Calculated properties

Q: What does DFT (r2SCAN) give for the Si_In-V_In associate in bixbyite indium oxide (minimum-energy geometry along the jump path) (remark: a rival form or path lies close; not checked against measurements)?
A: The Ω_rel for q = -2 with E_F at the valence-band maximum is 0.1 Å³ and the charge-state -2 relaxation volume, Fermi level pinned to the conduction band edge is -10.7 Å³.

Q: What does optB88-vdW//r2SCAN+rVV10 give for the reaction Ru(tmm)(CO)3 → RuC7H6O3* (in which its C bonds to the surface's N; Ru(tmm)(CO)3 = tricarbonyl(trimethylenemethane)ruthenium) on pristine (100) surface of TiN (simulation cell cross-section 1.16 nm²) (remark: not checked against measurements)?
A: The ΔE, separated reactants → adsorbed products is -1.08 eV.

Q: What does CCSD(T)//PBE0-D3(BJ) give for the gas-phase reaction SiH3(NHMe) → SiH4 + HN=CH2 (remark: not checked against measurements)?
A: The enthalpy of activation at 298 K (one step) is 342.0 kJ/mol.

Q: What does r2SCAN+rVV10 give for an unsupported ultrathin film of rutile-phase TiO₂ (P42/mnm) consisting of 6 cation planes parallel to (101) (2 by 1 cell, each surface having taken up 2 HCl for every 50 Å²) (remark: not checked against measurements)?
A: The layer-averaged cation Bader charge (cation layer 1 from the surface, mean of top and bottom) is 2.29 e, the layer-averaged cation Bader charge (cation layer 2 from the surface, mean of top and bottom) is 2.35 e and the layer-averaged cation Bader charge (cation layer 3 from the surface, mean of top and bottom) is 2.36 e.

Q: What does r2SCAN+rVV10 give for Pca2₁ ZrO₂ with 3.12% Ba on cation sites, compensated by vacancies on 1.56% of O sites ((001) thin film, in-plane biaxial strain +1%, one Zr₃₁BaO₆₃ quasirandom supercell, homogeneous ferroelectric switching with the path passing through the tetragonal polymorph) (remark: the tetragonal structure is no minimum here, so the path may pass by others)?
A: The mean displacement of the anion sublattice relative to the cation sublattice is 0.488 angstrom and the effective charge per anion over the polarisation reversal path is -1.94 e.

Task: estimate the G0W0 from r2SCAN + r2SCAN relaxation energies result for Cu_Ta in tantalum(V) nitride (Ta₃N₅) (No. 63) (8f site, 6-fold N coordination, ⟨d⟩ = 2.09 Å) (remark: less sure for a partly filled d or f shell; a charge may not be stable; not converged with the cell's size; not checked against measurements).
Answer: (-4/-3) charge transition level above the VBM 2.12 eV

Q: What does DFT (r2SCAN) give for palladium solute at the Σ5 (210)[001] coincidence-site-lattice symmetric tilt boundary in bcc molybdenum (one segregated atom for every 0.89 nm² of boundary) (remark: only its sign was checked against measurements)?
A: The change in ideal work of separation per segregant atom, Rice-Wang thermodynamic model, segregant at its most favourable site on either fracture surface (negative if embrittling) is -0.94 eV and the solute-induced change in work of separation, with the solute at its most stable site on either fracture surface is -0.17 J m-2.

Q: What does hybrid DFT (HSE06) give for interstitial H next to interstitial H in HfZrO4 (Pc) (polar orthorhombic phase, Hf and Zr in alternate (001) planes, charge -1, spin 1/2, about C1 symmetry) (remark: this charge is never the stable one)?
A: The sum of H atomic spin populations is 0.31 electrons, the sum of Hf atomic spin populations is 0.04 electrons, the sum of O atomic spin populations is 0.19 electrons and the sum of Zr atomic spin populations is 0.46 electrons.

Task: estimate the r2SCAN+rVV10 result for tetragonal (P42/nmc) ZrO₂ co-doped with Al on 6.25% and Ce on 3.12% of the cation sites, with compensating vacancies on 1.56% of the O sites (σ = 0, single SQS configuration, Zr₂₉Al₂CeO₆₃).
Answer: mean Bader net atomic charge on aluminum 2.58 e, mean Bader net atomic charge on zirconium 2.69 e, mean Bader net atomic charge on cerium 2.41 e and mean Bader net atomic charge on oxygen -1.36 e

Q: What does r2SCAN+rVV10 give for (3-aminopropyl)triethoxysilane adsorbed on hydroxylated monoclinic HfO2(-111), with 2.3 terminal OH and 2.3 bridging OH per nm² (non-dissociative adsorption, θ = 0.76 nm⁻²) (remark: not checked against measurements; partly dissociated, with a bond stretched by over 18%; a bond of the surface opens)?
A: The energy of adsorption, negative when adsorption is favorable is -2.87 eV.

Task: estimate the ωB97M-V//r2SCAN+rVV10 result for tetrakis(tert-butoxo)hafnium adsorbed on a full inhibitor layer of butylphosphonic acid (bound by BuPO3H2 + OH* → PC4H10O3* + H2O; 3.4 per nm²), less one molecule per cell, on amorphous SiO₂ with 4.1 OH/nm² (simulation cell cross-section 1.45 nm²) (remark: not checked against measurements; one patch of a glass that a learned potential made; the slab has a lower form).
Answer: molecular adsorption energy (negative if bound) -1.55 eV

Task: estimate the PBE0-D3(BJ)/SMD//B3LYP-D4 result for the aqueous cleavage of the Si-Ge bond of SiF3-GeH3 (a cluster model of SiGe) by OH⁻ (3 further explicit waters, etchant at 1 mol/L, associative path) (remark: this method missed its lab check).
Answer: Gibbs free energy of association of the separated reactants into the reactant complex at 25 °C 34.2 kJ/mol, Gibbs free energy of the first intermediate (adduct) relative to the separated reactants at 25 °C 14.3 kJ/mol, second-intermediate free energy referenced to the free reactants (adduct, 25 °C) -61.7 kJ/mol, free energy at 25 °C of the third activated complex (cleavage of the Si-Ge bond) with the separated reactants taken as zero -11.1 kJ/mol, ΔG(INT3) vs. separated reactants (bond broken, new group on the center, 25 °C) -32.9 kJ/mol and Gibbs energy of the fourth intermediate relative to the separated reactants (with the bond broken and a new group on the center, 25 °C) -32.6 kJ/mol

Q: What does r2SCAN with semicore states give for an O atom (bonded to 3 In at 2.08 to 2.17 Å) in amorphous In-Ga-Zn oxide (In:Ga:Zn = 4:1:1) (defect-free, quenched sample 2) (remark: such values missed their lab check; a learned potential made the glass)?
A: The ¹⁷O quadrupole coupling C_Q (eQV_zz/h) is 3.32 MHz.

Task: estimate the PBE0-D3(BJ)//ωB97X-D3(BJ) result for the gas-phase dissociation Ti(OiPr)4 → Ti(OiPr)3 + OiPr (remark: not checked against measurements).
Answer: bond dissociation energy (BDE) at 0 K 4.00 eV

Q: What does hybrid DFT (HSE06) give for the O-site N dopant in amorphous InGaZnO (In/Ga/Zn = 3/2/1) (O site with d(O–Ga) = 1.97 Å and d(O–In) = 2.12, 2.19, 2.22 Å in the defect-free cell) (remark: a learned potential made the glass; not checked against measurements, and a related check on crystals missed; one site in one model)?
A: The reaction energy E_r for occupying the vacant O site from ½N₂ (charge state going from 0 to -1, electron chemical potential at the CBM, negative if downhill) is 0.44 eV and the reaction energy E_r for occupying the vacant O site from ½N₂ (charge state going from +2 to -1, electron chemical potential at the CBM, negative if downhill) is 0.60 eV.

Q: What does r2SCAN + SOC + Boltzmann transport with a constant mean free path give for NbGa₃ (No. 139) (r²SCAN geometry) (remark: not checked against measurements)?
A: The transverse Lorentz-force magnetoresistance Δρ/ρ (mean over three axes, B × MFP = 100 T nm) is 2.7 %, the transverse Lorentz-force magnetoresistance Δρ/ρ (mean over three axes, B × MFP = 1000 T nm) is 79 %, the ordinary (orbital) longitudinal magnetoresistance averaged over three axes at a field–mean-free-path product of 100 T nm is 0.57 % and the ordinary (orbital) longitudinal magnetoresistance averaged over three axes at a field–mean-free-path product of 1000 T nm is 6.9 %.

Q: What does a collision-limit estimate on ωB97M(2)//PBE0-D3(BJ) give for the gas-phase reaction [Mg(OtBu)2]2 → 2 Mg(OtBu)2 (remark: not checked against measurements)?
A: The log10 of the upper-bound first-order rate constant (s⁻¹) in the high-pressure limit at 200 °C is -13.2, the log10 of the upper-bound first-order rate constant (s⁻¹) in the high-pressure limit at 300 °C is -7.4 and the log10 of the upper-bound first-order rate constant (s⁻¹) in the high-pressure limit at 400 °C is -3.4.

Q: What does r2SCAN with HSE06 band edges give for Wᵢ in alpha-gallium oxide (No. 167) (remark: a lower state may be missing; an unsure finite-size correction)?
A: The zero-phonon line for hole capture in charge state +4 is 2.35 eV, the lattice relaxation energy for hole capture by the +4 charge state is 1.21 eV, the average vibrational quantum for hole capture by a center of charge +4 is 62 meV, the classical barrier ΔE_b for non-radiative hole capture in the +4 charge state is 0.27 eV and the emission FWHM at 300 K for hole capture in charge state +4 is 0.71 eV.

Q: What does RPBE//r2SCAN+rVV10 give for HF-exposed hydroxylated m-ZrO₂(-111) (starting surface 4.5 bridging OH/nm², HF uptake 0.8 per nm²) (1.33 nm^2 surface supercell) (remark: a rebuilt layer, which a real surface needn't reach)?
A: The vacuum level offset between the modified and unmodified surfaces (modified minus unmodified), referenced to the bulk-like region of the slab is 0.10 eV.

Task: estimate the r2SCAN+rVV10//rev-vdW-DF2 result for HCHO(a) → HCO(a) + H(a) on CoSi(100)-Co/Si (remark: the same calculation in rev-vdW-DF2 missed its lab check; the slab's lower magnetic state isn't used).
Answer: activation energy from the adsorbed reactant 0.38 eV and energy of the activated complex relative to the reactant in the gas phase -1.32 eV

Task: estimate the PBE0-D3(BJ) result for gaseous SnMe3(OAc).
Answer: molecular dipole moment 1.53 D, energy of the highest-lying occupied molecular orbital -7.56 eV, calculated HOMO/LUMO gap, ΔE_H-L 7.14 eV, zero point energy 418.4 kJ/mol, entropy at 298 K and standard pressure 483 J/(mol K) and harmonic IR peak position of the most intense band 1412 1/cm

Q: What does RPBE//r2SCAN+rVV10 give for initially clean GaN(10-10) with 1.0 adsorbed HF molecules per nm² (0.99 nm^2 surface supercell)?
A: The vacuum level offset between the modified and unmodified surfaces (modified minus unmodified), referenced to the bulk-like region of the slab is 0.45 eV.

Task: estimate the ωB97M-V//r2SCAN+rVV10 result for the reaction Si3H8(g) + H* → SiH3* + Si2H6(g) (exchange with a surface group; the molecule's Si atom gives one of its own H atoms to the leaving group, and takes the surface's) at a surface Ge atom next to Ge on H/Si(001)-(2×1) (periodic surface cell, 2.36 nm²) (remark: not checked against measurements).
Answer: pre-reaction adsorption energy, negative when bound -0.61 eV, net reaction energy including product desorption, from separated reactants to separated products -0.41 eV, ΔE_rxn from the separated reactants to the adsorbed products, prior to desorption -0.75 eV and desorption energy of the gaseous product 0.33 eV

Task: estimate the rev-vdW-DF2 result for the CCHCHCHCHC adsorbate on Rh(111) (remark: this method missed its lab check).
Answer: energy of formation from CH₄(g) and H₂(g) 5.46 eV

Task: estimate the DFT (r2SCAN) result for a Ga atom (bonded to 4 O; 3.51 Å from the defect) at interstitial H (charge -1; as H on metal; nearest metals Zn at 1.7 Å, Zn at 1.7 Å, Zn at 2.6 Å, Ga at 2.6 Å and Zn at 3.4 Å) in amorphous ternary oxide containing gallium and zinc in a mole ratio of 1 to 2 (remark: such values missed their lab check; a learned potential made the glass; usually not the lowest form at this charge).
Answer: ⁷¹Ga NMR quadrupolar coupling parameter C_Q -12.6 MHz and EFG asymmetry parameter η 0.50

Task: estimate the ωB97X-D3(BJ) result for gaseous AlMe2(AsH3)⁺ (singlet, cation of: (arsine)dimethylaluminium).
Answer: zero-point vibrational energy (ZPVE) 2.635 eV

Q: What does DD-RSH-CAM give for interstitial H in 3C-SiC (F-43m)?
A: The nearest-neighbour distance d_NN of H (neighbour: C), charge +1 is 1.11 angstrom and the nearest-neighbour distance d_NN of H (neighbour: Si), charge -1 is 1.82 angstrom.

Task: estimate the ωB97M-V//ωB97X-D3(BJ) result for gaseous W(OH) (name: hydroxotungsten) (remark: a ground state's spin is unsure).
Answer: electronic energy of the sextet state with respect to the quartet state 0.09 eV

Q: What does LAK on r2SCAN geometries give for an O atom (bonded to 2 Ga and 1 Zn; 3.99 Å from the defect) at interstitial H (charge +1; as a hydroxyl; nearest metals Ga at 2.3 Å, Ga at 2.5 Å, In at 3.2 Å, Ga at 3.4 Å and In at 3.5 Å) in InGaZnO₄ quenched into the amorphous state at 270 K ps⁻¹ (remark: such values missed their lab check; a learned potential made the glass; includes a lasting rearrangement of the glass)?
A: The ¹⁷O quadrupole coupling C_Q (eQV_zz/h) is 5.73 MHz.

Q: What does r2SCAN on HSE06 geometries give for the V_N-Hᵢ associate in β-silicon nitride (No. 176) (charge -3, spin 1/2, on the N site with 3 Si at a mean 1.74 Å, about Cs symmetry, nucleus: Si with 4 N at 1.69 to 1.77 Å, 3.41 Å from the atom with the most spin) (remark: the isotropic part lacks core polarization)?
A: The ²⁹Si isotropic hf coupling (A_xx + A_yy + A_zz)/3 is -48.2 MHz and the anisotropic HF interaction constant b for ²⁹Si (defined by A∥ = a + 2b) is -2.33 MHz.

Q: What does r2SCAN+rVV10 give for the reaction Si-O + H2 → Si-H + H-O of one molecule with one Si-O bond in amorphous phase of Si₂N₂O (cleavage of one 1.68 Å bond chosen for a low-lying product, between an attacked Si bonded to 3 O and 1 N and a leaving O bridging 2 Si at an angle of 89°) (remark: not checked against measurements; a learned potential made the glass)?
A: The E(pre-reaction complex) − E(empty glass) − E(free molecule) is 0.31 eV.

Task: estimate the ωB97M-V//ωB97X-D3(BJ) result for gaseous CoCp(NH3) (name: ammine(cyclopentadienyl)cobalt) (remark: a structure keeps a stray imaginary mode; the ion is at best metastable).
Answer: Co 4s character of the excess-electron orbital in the fragmented anion 77 %, contribution from outside the free atoms' occupied shells to the added electron's orbital in the fragmented anion 20 % and ⟨r²⟩^(1/2) of the extra electron's orbital in the dissociated anion 2.3 angstrom